Calculated properties

With r²SCAN on HSE06 geometries, we obtain for substitutional copper on the yttrium site (Cu_Y) in cubic yttrium(III) oxide (charge +1, spin 1/2, on the Y site with 6 O at a mean 2.28 Å, about C1 symmetry, nucleus: O with 1 Cu at 1.91 Å and 3 Y at 2.35 to 2.74 Å, 3.05 Å from the atom with the most spin) (remark: in a test radical the isotropic part was over 25% off the all-electron value) a ¹⁷O isotropic hyperfine coupling constant of -7.05 MHz and an axial component of the ¹⁷O hyperfine tensor, (A∥ − A_iso)/2 of -7.41 MHz.

Calculations on randomly distributed Co vacancies in dicobalt silicide (Pnma) (6.2 per 100 lattice sites, or 9% of the Co sites, begun with parallel moments) with GGA-PBEsol yield an RMS atomic displacement from lattice sites of 0.10 Å and an ε₁,max over all cells, relative to the perfect crystal at equal volume, ±2 points of 1.0 %.

With HSE, we obtain for substitutional carbon on the sulfur site (C_S) in ordered ZnSe0.25S0.75 (P-43m) (an ordered alloy) (remark: a charge may not be stable; the host's gap may be too narrow) a (3+/2+) charge transition level above the VBM of 0.33 eV, a (3+/2+) charge transition level below the CBM of 2.70 eV, a (2+/+) charge transition level above the VBM of 0.38 eV, a (2+/+) charge transition level below the CBM of 2.65 eV, a (+/0) charge transition level above the VBM of 0.40 eV and a (+/0) charge transition level below the CBM of 2.63 eV.

With r²SCAN+rVV10, we obtain for an S vacancy near the interface of amorphous HfO2 on monolayer MoS2 (1.5 Å into the monolayer MoS2 from interface 2, total charge +1, reaction: H in the S vacancy → the vacancy + H on a nearby anion) (remark: one path at one site in one model; the products have a lower arrangement; not checked against measurements) a reverse activation energy of 2.31 eV and a reaction energy of -0.64 eV.

Calculations on ZnSe (F-43m) at a substitutional Cl doping level of 3.4×10²⁰ cm⁻³ (Se-site dopant fraction x = 1.56%) (periodic array of neutral dopants, at the undoped r2SCAN lattice, no spin-orbit coupling) with TASK on r²SCAN geometries (remark: not checked against measurements) yield a band velocity at the Fermi surface normalized to the undoped band's (corrected for the dopant array's band folding) of 0.98, a retained spectral weight (unfolded band, Fermi surface) of 94 %, a Cl contribution to the band at the Fermi level of 1.5 % and a contribution of the replaced host atom to the band at the Fermi surface before doping of 0.8 %.

Calculations on the aluminum–vacancy pair (Al_C–V_C) in cubic diamond (carbon) (net spin 1 μB at charge -2 and 0 μB at charge -3) with HISS (remark: an unsure charge correction; such values missed their lab check) yield a vertical emission energy for radiative electron capture at charge state -2 of 1.85 eV, an optical ionization energy (vertical) for electron detrapping from charge -3 of 2.20 eV, a vertical emission energy for recombination of a valence band hole with the defect in charge state -3 of 3.82 eV and a vertical photoionization energy for hole emission from charge state -2 of 4.17 eV.

Calculations on a rhodium interstitial (Rh_i) in tantalum monocarbide (Fm-3m) with RPBE on r²SCAN geometries (remark: not checked against measurements) yield a solution energy of Rh relative to bulk Rh of 7.99 eV.

With r²SCAN+rVV10//rev-vdW-DF2, we obtain for Ni2Al3(10-11), Al-terminated: cyclo[CCCHCHCH]* → CHCHCHCC* (remark: not checked against measurements) a reaction energy E_rxn, non-interacting separate adsorbates of 0.56 eV.

With HSE, we obtain for substitutional cadmium on the indium site (Cd_In) in bixbyite indium sesquioxide (charge 0, spin 1/2, on the In site with 6 O at a mean 2.19 Å, about C2 symmetry, nucleus: In with 6 O at 2.13 to 2.24 Å, 2.24 Å from the atom with the most spin, mean of 2 alike) (remark: the sign means little, as η is near 1) a C_Q(¹¹⁵In) of 98.9 MHz and an asymmetry of the EFG tensor of 0.98.

Calculations on substitutional germanium on the aluminum site complexed with substitutional magnesium on the aluminum site (Ge_Al–Mg_Al) in alpha-aluminium oxide (charge -1, spin 1/2, about C3 symmetry, nucleus: Mg with 6 O at 1.95 to 2.11 Å, part of the defect, 2.72 Å from the atom with the most spin) with HSE (remark: this charge is never the stable one; the isotropic part lacks core polarization) yield a ²⁵Mg A-tensor eigenvalue closest to zero of 0.17 MHz, an intermediate-magnitude principal value of the ²⁵Mg hyperfine tensor of 0.49 MHz and a largest-magnitude principal value of the ²⁵Mg hyperfine tensor of 0.49 MHz.

With HSE06 + one-dimensional multiphonon theory, we obtain for an indium-site vacancy complexed with a hydrogen interstitial (V_In–H_i) in indium gallium zinc oxide (P2/m) (with its cations ordered, on the In site with 6 O neighbours at a mean 2.19 Å, net spin 1 μB at charge -1 and 0 μB at charge -2) (remark: from an extrapolated curve; near or past the s-wave limit, so it only shows fast capture; such values missed their lab check badly, and real capture can be far faster) a direct nonradiative multiphonon hole capture cross section at room temperature, initial charge state -2 of 2.4e-13 cm², a direct nonradiative multiphonon hole capture cross section at T = 150 K, initial charge state -2 of 4.5e-13 cm², a direct nonradiative multiphonon hole capture cross section at T = 450 K, initial charge state -2 of 1.6e-13 cm², a nonradiative hole capture coefficient at room temperature, direct multiphonon emission, for a centre initially in charge state -2 of 2e-06 cm³/s and a thermal activation energy of σ_p near 300 K, hole capture by the defect in charge state -2 of -0.02 eV.

With PBEsol (partly with r²SCAN force constants) + T-matrix, we obtain for F on P's site in zinc-blende InP (F-43m) (neutral, F relaxed off the site, like an interstitial beside a vacancy) (remark: not checked against measurements; rough, as an atom is too loosely held to be harmonic) a lowest frequency of resonant phonon scattering, identified from phase shifts, sharp or broad of 1.2 THz.

Calculations on N on O's site near the interface of amorphous HfO2 on amorphous InGa3Zn2O8 (5.5 Å into the amorphous HfO2 from interface 1, at a site bonded to 4 Hf, Fermi level at the VBM of amorphous InGa3Zn2O8, against N2 molecules and O2 molecules) with HISS (remark: one site in one model; includes a wider rearrangement of the stack; not converged with the cell's size; not checked against measurements) yield a formation energy (q = +5) of -9.43 eV and a formation energy (q = +4) of -7.05 eV.

With RPBE//r²SCAN+rVV10, we obtain for the reaction O-ZnCl* + Sb(SiMe3)3 → O-Zn(Sb(SiMe3)2)* + SiMe3Cl (ligand swap with a co-reactant; following O-H* + ZnCl2 → O-ZnCl* + HCl; the grafted Zn is bonded to one O and one OH of the surface) on α-cristobalite SiO2(101) surface with a single-silanol density of 4.9 nm⁻² (1.63 nm² cell) (remark: not checked against measurements) a precursor-state adsorption energy before reaction (negative = bound) of -0.17 eV, an E_rxn (separated products vs. separated reactants) of -0.23 eV, an energy of reaction from isolated reactants to isolated products, at the best site identified of -0.29 eV, a ΔE_rxn from the separated reactants to the adsorbed products, prior to desorption of -0.06 eV and an E_des of the gaseous product of -0.17 eV.

With binary-encounter-Bethe (BEB) theory on G0W0 levels//ωB97X-D3(BJ), we obtain for gaseous AlCl2(NH3) (name: amminedichloroaluminium) (remark: not checked against measurements) a Maxwellian EII rate coefficient at kT_e = 2 eV of 7e-16 m³/s, a Maxwellian EII rate coefficient at kT_e = 3 eV of 4.5e-15 m³/s, a Maxwellian EII rate coefficient at kT_e = 5 eV of 2.4e-14 m³/s and a Maxwellian EII rate coefficient at kT_e = 10 eV of 1.1e-13 m³/s.

Calculations on the reactant complex of the gas-phase ligand exchange TiH3Cl + SiH4 → TiH4 + SiH3Cl (singlet) with ωB97X-D3(BJ) yield a Ti–Cl distance (bond broken in the reaction) of 2.20 Å, a bond order (Mayer) of the Ti–Cl bond broken on going from reactants to products of 1.06, a Si–H distance (bond broken in the reaction) of 1.54 Å, a bond order (Mayer) of the Si–H bond broken on going from reactants to products of 0.71, a distance between the Ti and H atoms that become bonded in the reaction of 1.99 Å and a Ti–H Mayer BO (bond made in the reaction) of 0.25.

With B3LYP-D4/C-PCM, we obtain for the aqueous cleavage of the In-O bond of In(OH)2(H2O)-OGa(OH)2(H2O) (a cluster model of an oxide of In, Ga, Zn or Sn, such as IGZO or ITO) by HF with H3O⁺ (3 further explicit waters, etchant at 1 mol/L, its parts already together, a path on which the metal first binds the new group) (remark: this method missed its lab check; the metal has fewer neighbors than in many solids, so may react far more easily than its film; the metal may hold too few waters; ωB97M-V's barriers on metals are below measured ones; forms with a further bridge, which can be much lower, were left out) a Gibbs free energy rise ΔG (25 °C, between the two barrier-defining points of ωB97M-V) of 50.6 kJ mol⁻¹.

With HSE, we obtain for Ge on Al's site next to a vacancy of Al in wurtzite AlN (P63mc) (charge 0, spin 1, about C1 symmetry, nucleus: Al with 4 N at 1.87 to 1.90 Å, 3.17 Å from the atom with the most spin) a ²⁷Al C_Q of 3.92 MHz, an asymmetry of the EFG tensor of 0.14, a spin-up minus spin-down electron count in the atom's Voronoi cell of 0.000 electrons, an atomic s spin population ρ_s (PAW sphere) of -0.003 electrons, a N_p↑ − N_p↓ in the atom's PAW sphere of -0.005 electrons and a d-orbital spin population in the atom's PAW sphere of 0.004 electrons.

With HSE, we obtain for substitutional rhodium on the zirconium site (Rh_Zr) in ordered Hf0.5Zr0.5O2 (Cmmm) (with the pure elements as reservoirs) (remark: a hybrid suits this metal reservoir poorly; not checked against measurements) an energy of defect formation with the Fermi level at the gap centre of 8.23 eV, a q minimizing the formation energy E_f(q) at E_F = E_g/2 above the VBM of -1 e, a formation energy E_f of the defect with charge +2 for a Fermi level at the top of the valence band of 7.94 eV, a formation energy E_f of the defect with charge +1 for a Fermi level at the top of the valence band of 8.23 eV, a formation energy E_f of the defect with charge 0 for a Fermi level at the top of the valence band of 9.19 eV and a formation energy E_f of the defect with charge -1 for a Fermi level at the top of the valence band of 10.91 eV.

With r²SCAN+rVV10//rev-vdW-DF2, we obtain for the NiSi(010) surface step CH2CHCH2(ad) → CH2CHCH(ad) + H(ad) (Ni/Si-terminated, cell edges b < a < c) (remark: the same calculation in rev-vdW-DF2 missed its lab check) an activation energy from the adsorbed reactant of 0.76 eV.

Calculations on a surface Hf atom (bonded to 5 O and H; 0.8 Å below the adsorbate-free surface's top heavy atom; one of 2 alike) beside reacted trisilylamine (split into H8NSi3 (on Hf and O) and H (on Hf)) on clean (001) face of HfO2 in the monoclinic phase (coverage 0.95 per nm²) with HSE06 ΔSCF on r²SCAN+rVV10 geometries (remark: its lab check passed, but had no case like this; the surface is metastable, as it has a lower form; other products may be lower; less sure for a transition metal in a compound) yield a Hf 4f7/2 binding energy shift relative to the substrate peak of 0.02 eV.

With rev-vdW-DF2, we obtain for interstitial fluorine just below the molybdenum (111) surface (1.9 F atoms/nm², most stable site 2.15 to 4.3 Å deep) a F height above the topmost atoms of the clean surface of -4.59 Å, a shortest F–Mo distance of 2.04 Å and a Bader effective charge of F of -0.81 e.

With optB86b-vdW on r²SCAN geometries, we obtain for a germanium interstitial (Ge_i) in trinickel silicide (Pm-3m) (remark: not checked against measurements; it pushes an atom of Si off its site) a solution energy of Ge relative to bulk Ge of 3.44 eV.

With optB86b-vdW on r²SCAN geometries, we obtain for substitutional rhodium on the titanium site (Rh_Ti) in Ti2AlC (P63/mmc) (remark: not checked against measurements) a heat of solution of rhodium (references: bulk Rh and bulk Ti) of 1.32 eV.